At the SevenNet-0 (machine-learned potential) level, a neutral palladium antisite on the copper site (5-fold site) in tetragonal As4Cu3La2Pd in P-4m2, no. 115 (30-atom cell, μ_i = μ_i(pure element)) shows a formation enthalpy of -0.74 eV. At the PET-OMat-S (machine-learned potential) level, Ti4FeNi in P4/mmm shows a K_0 of 140 GPa. At the DFT-HSE06 level, a barium dopant on a potassium site in cubic K2O6RuSc in Fm-3m, no. 225 (1 of 8 replaced) (remark: doubtful: it includes the strain energy of another functional's geometry) shows an energy of substitution of -4.20 eV. According to DFT (LDA), the (100) surface of AgSn4Sb5 in I4/mmm (8.5 Å film) has a work function of 4.72 eV.